Calculated properties

DFT (PBEsol) predicts that Zn$_{2}$CdMgSe$_{4}$ [P3m1, trigonal] has a Debye temperature from elastic wave velocities of 228.7 K. PET-OMAD-S (machine-learned potential) predicts that SrZrAu2Zn2 [P-3m1] has a heat of formation of -0.53 eV per atom. DFT (LDA) predicts that WRhCu2 [P4/mmm] has a cell volume per atom of 12.8 Å^3/atom. PET-MAD-S 1.6+D3(BJ) (machine-learned potential) predicts that Ga$_{2}$In$_{3}$As$_{2}$P$_{3}$ [R3m, rhombohedral] has a cell volume per atom of 24.2 Å^3/atom. HISS gives InScSb$_{2}$Te$_{6}$ [Imm2, orthorhombic] (remark: doubtful: it relaxed to a cell whose proportions differ from the given one's by over 8%) a calculated E$_{gap}$ of 0.24 eV. DFT (PBEsol) predicts that ZrMgK$_{2}$S$_{4}$ [P2/m, monoclinic] has a cell volume per atom of 22.5 Å^3/atom. r2SCAN+D4 gives InGa3Te2Se2 [R3m] a lowest zone-center optical phonon frequency (negative if imaginary) of 17.18 cm⁻¹. HSE12 gives ZnPtSr [P6$_{3}$/mmc, hexagonal] a calculated E$_{gap}$ of 0.00 eV. DFT (PBEsol) gives In$_{5}$AuLa [P4/mmm, tetragonal] (remark: without LO-TO splitting) a highest optical phonon frequency at Γ of 155 cm⁻¹. TASK predicts that PbSnSSe [R3m] (at 1.5 GPa) has a calculated smallest valence-to-conduction band gap at the same k-point of 0.534 eV. hybrid DFT (HSE06) gives ZnCdNa$_{2}$P$_{2}$ [P$\bar{6}$m2, hexagonal] a D$_{calc}$ of 3.632 g/cm^3, a mean NN distance of 2.693 angstrom, a lattice constant a of 4.216 angstrom, a c-axis length of 8.484 angstrom and an average Na-site bond length (12 nearest neighbors) of 3.229 angstrom. DFT (PBEsol) gives Zn$_{5}$MgS$_{4}$Se$_{2}$ [P3m1, trigonal] (under biaxial strain of -2% in the (0001) plane) a cell volume per atom of 20.2 Å^3/atom. DFT (r2SCAN) predicts that BaYS2F [P4/mmm] has an electron effective mass m* of 0.39 m0. DFT (PBEsol) predicts that Al$_{4}$Y$_{3}$Ge$_{2}$ [P$\bar{6}$2m, hexagonal] has a bulk modulus B$_{0}$ of 84 GPa. DFT (PBEsol) gives MgIn2Se4 [Fd-3m] (remark: doubtful) a static dielectric constant κ of 14.0. DFT (PBEsol) gives LiZnP [F-43m] (-1% biaxial strain in the (111) plane) a strain energy of 2.078 meV/atom and an average in-plane stress (σ$_{xx}$ + σ$_{yy}$)/2 (tensile > 0) of -1.794 GPa.